Simulation summary

Sc₈Si₃C₃ (C2, #5) | DFT-HSE06 (remark: doubtful: the cell and its end members may not have kept one structure) | Sc₄C₃–Sc₄Si₃ mixing energy (I4̄3d endmembers as reference): 142.5 meV atom⁻¹
Sc8Si5C (I-4) | DFT (LDA) (remark: doubtful: it includes the strain energy of another functional's geometry) | Sc₄C₃–Sc₄Si₃ mixing energy (I4̄3d endmembers as reference): 77.60 meV atom⁻¹